## bare m-HfO2(001) surface, F atom (in ClF; bonded to Cl) of reacted ClF3 (split into ClF (on O) and 2 × F (on Hf)), adsorbed at a surface density of 0.95 × 10¹⁴ per cm²
r²SCAN on r²SCAN+rVV10 geometries results
remark: the surface is metastable, as it has a lower form; other products may be lower
Bader charge on F in the ground state: -0.45 e